Simulation summary

With PET-OMat-S (machine-learned potential), we obtain for hexagonal Hf4SiC2S (space group P-6m2) a formation energy of -1.09 eV/atom. Calculations on tetragonal Ni2EuSi2 (space group I4/mmm) with LDA+U yield a density of states within about 0.4 eV of the Fermi level of 0.726 states/eV per atom and a largest spin moment on one atom of 6.656 μB.